Within DFT (PBEsol), NaAgSc$_{2}$TeSe$_{3}$ (Pmmm) (remark: doubtful: the cell and its end members may not have kept one structure) is found to have an excess enthalpy over a mechanical mixture of P4/mmm NaAgSc$_{2}$Te$_{4}$ and P4/mmm NaAgSc$_{2}$Se$_{4}$ of 25.55 meV/atom.